Simulation summary

| formula | system | theory | remark | energy per atom to break the cluster up completely into isolated adatoms on the surface [eV] | E_(N−1) + E1 − EN (adsorbed clusters and isolated adatom) [eV] | formation energy per atom relative to the bulk metal [eV] | per-atom atomization energy of the supported cluster, to free atoms and the bare surface [eV] | E_frag (3 + 2 atoms, fragments adsorbed) [eV] |
|---|---|---|---|---|---|---|---|---|
| a 5-atom Rh cluster on Rh(111) | lowest form found, unreacted with the surface | DFT-PBEsol | the same calculation in r2SCAN+rVV10 missed its lab check; its magnetic state differs between methods | 0.79 | 1.26 | 0.93 | 5.74 | 1.58 |